* clean (100) surface of TiN, reaction Mo(CO)6 → Mo(CO)5* + CO* at a full inhibitor layer of benzenethiol (bound by PhSH → C6H5S* + ½ H2; 2.8 per nm²), lateral cell area: 1.78 nm²: r2SCAN+rVV10 (remark: not checked against measurements; from a constrained structure, not a true saddle; its electronic state is in doubt; the inhibitors move aside, over an unknown barrier) E_TS − E_IS, with the adsorbed state as initial state (IS) 1.39 eV
* clean W(110) surface, reaction [C6H6N]* + ZrCl4 → Cl* + [C6H6N]ZrCl3* at a full inhibitor layer of aniline (bound by aniline → C6H6N* + ½ H2; 2.7 per nm²), in-plane cell area 1.48 nm², pressure of the gas 10 Pa: transition-state theory on optB88-vdW//r2SCAN+rVV10 (remark: not checked against measurements; from a constrained structure, not a true saddle; with estimated vibrations) log k (base 10, k in s⁻¹) for the surface reaction from the adsorbed state at 250 °C 12.2
* clean Ru(0001) surface, reaction Ru(tmm)(CO)3 → C7H5O3Ru* + H* (by C-H scission; Ru(tmm)(CO)3 = tricarbonyl(trimethylenemethane)ruthenium) at a full inhibitor layer of acetone (bound by acetone → C3H5O* + ½ H2; 4.4 per nm²), less one molecule per cell,, lateral cell area: 1.57 nm²: r2SCAN+rVV10 (remark: not checked against measurements; no path to this product was searched; the inhibitors move aside, over an unknown barrier) energy of the adsorbed products relative to the separated reactants -2.79 eV
* α-cristobalite SiO2(101) with 4.9 single silanols per nm², tricarbonyl(trimethylenemethane)ruthenium adsorbed, 1.63 nm² cell: rev-vdW-DF2//r2SCAN+rVV10 (remark: not checked against measurements) molecular ΔE_ads (negative for binding) -0.50 eV
* amino-functionalized HfO2(001) (monoclinic phase, μ-NH2 coverage 3.8/nm², μ-OH coverage 3.8/nm²), bis(ethylcyclopentadienyl)ruthenium adsorbed, in-plane cell area 1.06 nm², pressure of the gas 10 Pa: transition-state theory on rev-vdW-DF2//r2SCAN+rVV10 (remark: not checked against measurements; crowded by its periodic images; the slab has a lower form) log10 of the equilibrium fractional coverage by the intact molecule at 250 °C, ignoring reactions -6.9
* bare Cu(111), reaction RuO4 → RuO3* + O* at a full inhibitor layer of butyltrihydroxysilane (bound by Si(nBu)(OH)3 → SiC4H11O3* + ½ H2; 5.4 per nm²), less one molecule per cell,, 1.48 nm² cell: rev-vdW-DF2//r2SCAN+rVV10 (remark: not checked against measurements; the inhibitors move aside, over an unknown barrier; the reference layer relaxed to a lower form) energy of the adsorbed products relative to the separated reactants -0.90 eV
* amorphous Ta2O5 with 4.7 OH per nm², carrying the product of Mo(cht)(CO)3 → Mo(cht)(CO)2* + CO, reaction Mo(cht)(CO)2* + H2 → Mo(cht)(CO)2(H2) (which leaves the surface), 1.27 nm² cell, gas at 10 Pa: transition-state theory on ωB97M-V//r2SCAN+rVV10 (remark: not checked against measurements; one patch of a glass that a learned potential made; the slab has a lower form) Arrhenius activation energy at 250 °C, relative to the adsorbed state 0.84 eV, log k (base 10, k in s⁻¹) for the surface reaction from the adsorbed state at 250 °C 4.7, log10 k_r (reverse reaction, k_r in s⁻¹) at 250 °C 9.4, Arrhenius activation energy for product desorption into the gas phase at 250 °C 0.99 eV, log10 of the rate coefficient for desorption of the gaseous product in s⁻¹ at 250 °C 9.2, base-10 logarithm of the reactive sticking coefficient, 250 °C -9.2